Calculated properties

A Pt substitutional on Li in RbLiSe in P4/nmm, #129 (1 in 8) was studied in HSE06 (remark: doubtful), where its calculated widest gap near the Fermi level equals 1.162 eV. Within r2SCAN, half-Heusler LiGaSi is found to have a bulk modulus of 65 GPa. GeSi$_{2}$C$_{3}$ in Cm, #8 was studied in PBEsol, where its lattice constant a equals 20.49 Å, its lattice constant b equals 2.576 Å and its lattice constant c equals 6.038 Å. Within PBEsol, InAl$_{2}$PAs$_{2}$ in I$\bar{4}$m2, #119 (remark: doubtful) is found to have a mean electronic relative permittivity of 10.46 and a long-wavelength refractive index (mean over directions) of 3.235. Within PBE0@PBE, the (010) surface of Li2AgBr3 in C2/m (12.0 Å film) is found to have an electron affinity of 2.70 eV. LiCl in P63mc was studied in PBE+D3(BJ) (remark: doubtful: it includes the strain energy of another functional's geometry), where its formation energy equals -1.97 eV per atom. When LiCl (Fm-3m) is measured, the formation enthalpy is -408.7 kJ/mol (298.15 K). Within PBE, ordered Ge$_{0.5}$Sn$_{0.25}$Si$_{0.25}$O$_{2}$ in Pmmm, #47 is found to have a hole mass (harmonic mean over directions) of 1.492 m_e. Within r2SCAN, Ba$_{2}$PCl in R$\bar{3}$m, #166 is found to have a lattice constant a of 4.661 Å, a lattice constant c of 22.64 Å, a density of 3.989 g/cm³, a mean distance to the nearest neighbour of 3.234 Å and a shortest distance between two atoms of 3.177 Å. In experiments on it, a = 4.63, c = 22.71 Å (anti-α-NaFeO2 type) and the density is 4.01 g/cm³ (anti-α-NaFeO2 type). Within r2SCAN, the (11-20) surface of RuIr in R-3m (8.1 Å film) is found to have a density of states within about 0.2 eV of the Fermi level of 1.338 states/eV per atom. Within PBE, neutral C at an interstitial site in TiPdGe in P31m, #157 (27-atom cell) is found to have a density of states within about 0.4 eV of the Fermi level of 0.587 states/eV per atom. Within BLYP, a NiAs-type chromium monoselenide(10$\bar{1}$0) slab in P6$_{3}$/mmc, #194 (9.8 Å film) (remark: not the ground state) is found to have a net magnetic moment of 1.99 μB per atom. aluminum trifluoride in Pm$\bar{3}$m, #221 was studied in r2SCAN, where its lattice constant a equals 3.592 Å, its density equals 3.008 g/cm³, its mean distance to the nearest neighbour equals 1.796 Å and its mean distance from Al to its 6 nearest neighbours equals 1.796 Å. Experiment gives AlF3 (R-3c) a density of 3.07 g/cm³ (288 to 298 K). A neutral Li interstitial in Li$_{5}$VP$_{2}$O$_{9}$ in I4/mcm, #140 (34-atom cell, from the pure elements) was studied in PBE, where its formation energy equals -0.39 eV. a MnSbS$_{2}$Br(010) slab in C2/m, #12 (7.6 Å film) was studied in PBEsol, where its electron affinity equals 4.47 eV. Within WC, a germanium(111) slab (9.8 Å film, hydrogen-capped) is found to have a calculated smallest direct gap of 0.443 eV. Ga2Al2Se5S in Cm was studied in PBEsol, where its density equals 4.794 g/cm³, its mean distance to the nearest neighbour equals 2.420 Å, its lattice constant a equals 16.03 Å, its lattice constant b equals 3.765 Å, its lattice constant c equals 7.284 Å and its β of the conventional cell equals 102.2 °.